Calculated properties

When tetragonal PdIn<sub>2</sub> (I4/mcm, no. 140) is calculated with r2SCAN+D3(BJ), the formation energy is -0.4 eV per atom.
When TiPd5Cu2 (I4/mmm) is calculated with PET-MAD-S 1.6 (machine-learned potential), the formation energy is -0.4 eV per atom.
We ran PET-OMat-S (machine-learned potential) on Ru5Rh (Cm) and found that its formation energy is 0.0 eV per atom.
When cubic Sc<sub>4</sub>HfZr<sub>3</sub>Ir<sub>4</sub>Co<sub>4</sub> (P-43m, no. 215) is calculated with PET-OMat-S (machine-learned potential), the formation energy is -0.7 eV per atom.
When monoclinic Ag<sub>2</sub>AlGaTe<sub>4</sub> (Pc, no. 7) is calculated with SCAN+rVV10 (remark: doubtful: it includes the strain energy of another functional's geometry), the formation energy is -0.2 eV per atom.
When ReB2-type RuB2 (P63/mmc) is calculated with PBEsol, the formation energy is -0.3 eV per atom.
We ran r2SCAN on monoclinic In<sub>4</sub>Bi<sub>2</sub>SeS<sub>7</sub> (Cm, no. 8) and found that its formation energy is -0.5 eV per atom.
We ran MS2 on LiAl2In3S4Se4 (P-4) (remark: doubtful: it includes the strain energy of another functional's geometry) and found that its formation energy is -0.9 eV per atom.
When monoclinic Sr<sub>2</sub>IrIn<sub>2</sub> (C2/m, no. 12) is calculated with HSE06, the formation energy is -0.4 eV per atom.
We ran MACE-MPA-0 (machine-learned potential) on rhombohedral K<sub>5</sub>LiAs<sub>2</sub> (R-3m, no. 166) and found that its formation energy is -0.4 eV per atom.
We ran PBEsol on tetragonal Ti<sub>4</sub>Cr<sub>3</sub>N<sub>7</sub> (I4mm, no. 107) (remark: not the ground state) and found that its formation energy is -1.3 eV per atom.
When rhombohedral Sn<sub>2</sub>AsTe (R3m, no. 160) is calculated with r2SCAN, the formation energy is -0.1 eV per atom.
When HgZn2Te3 (Cc) is calculated with MACE-MPA-0 (machine-learned potential), the formation energy is -0.4 eV per atom.
We ran PBEsol on MgYRh (P-62m) and found that its formation energy is -0.6 eV per atom.
When TaSi3Ge4 (P-43m) is calculated with RPA@r2SCAN, the formation energy is 0.4 eV per atom.
We ran PET-OMat-S+D3(BJ) (machine-learned potential) on rhombohedral CdZn<sub>4</sub>SeTe<sub>4</sub> (R3m, no. 160) and found that its formation energy is -0.4 eV per atom.
When tetragonal Mg<sub>2</sub>Y<sub>2</sub>AgAu<sub>3</sub> (I4mm, no. 107) is calculated with LDA (remark: doubtful: it includes the strain energy of another functional's geometry), the formation energy is -0.6 eV per atom.
When orthorhombic Ti<sub>3</sub>Se (Cmcm, no. 63) is calculated with PBEsol, the formation energy is -0.7 eV per atom.
When tetragonal AgZnPO<sub>4</sub> (I-4, no. 82) is calculated with LDA (remark: doubtful: it includes the strain energy of another functional's geometry), the formation energy is -1.8 eV per atom.
We ran r2SCAN+rVV10 on γ2-Mn<sub>5</sub>Al<sub>8</sub> and found that its formation energy is -0.2 eV per atom. When it is measured, the formation enthalpy is -40.8 kcal/mol (298 K).
When monoclinic Mg<sub>2</sub>Y<sub>2</sub>Rh<sub>4</sub>SnSi<sub>3</sub> (Cm, no. 8) is calculated with HSE06 (remark: doubtful: it includes the strain energy of another functional's geometry), the formation energy is -1.0 eV per atom.
When Rb2Li2Zn2Te3S (C2) is calculated with rSCAN (remark: doubtful: it includes the strain energy of another functional's geometry), the formation energy is -1.1 eV per atom.
We ran PBEsol on tetragonal Zr<sub>2</sub>Co<sub>2</sub>Sn (P4/mbm, no. 127) and found that its formation energy is -0.5 eV per atom.
We ran HSE06 on rhombohedral Sr<sub>2</sub>CaIn<sub>4</sub>O<sub>9</sub> (R32, no. 155) and found that its formation energy is -2.1 eV per atom.